[RPBE] isolated Co adatom on Ru(0001) with 25% Ta in the top layer (remark: not checked against measurements; the added element's arrangement is assumed): hopping barrier along the easiest diffusion direction = 0.492 eV
[r2SCAN+rVV10] a single Cu adatom on Cu(111) with Cr in a quarter of its top layer (remark: not checked against measurements; the added element's arrangement is assumed): hopping barrier along the easiest diffusion direction = 0.439 eV
[r2SCAN+rVV10] isolated Cu adatom on W(110) with 25% Sn in the top layer (remark: not checked against measurements; the added element's arrangement is assumed): hopping barrier along the easiest diffusion direction = 0.810 eV
[RPBE] a single Ru adatom on Ta(110) with Cu in a quarter of its top layer (remark: not checked against measurements; the added element's arrangement is assumed): hopping barrier along the easiest diffusion direction = 0.939 eV, surface exchange barrier = 0.741 eV